First-principles data

According to r2SCAN+rVV10, one He atom in GeSe₂ glass (at one cell's lowest site, centred 3.35 Å from the nearest atom of the undisturbed glass, closest contact He to Se 3.37 Å, at rest) (remark: a learned potential made the glass) has a Bader effective charge of helium of -0.02 e, a largest single-atom displacement of the glass network of 0.03 Å and a glass strain energy of 0.00 eV.

According to DFT-r2SCAN, He at a vacancy trap on the Ru sublattice of RuSi in Pm3̄m, no. 221 (He next to 8 Si and 6 Ru) has a q_Bader(He) of -0.12 e and a helium atomic volume V from Bader partitioning of 4.5 Å3.